DFT results

Compound; Space group; System; Theory; Net moment [μB/atom]
CoNi2Cu2; I4/mmm; (110) surface, 5.2 Å film; GGA-PBEsol; 0.6
Sm₂O₂Te; I4/mmm; (101)-oriented surface, 3.8 Å thin film; GGA-PBEsol; 2.0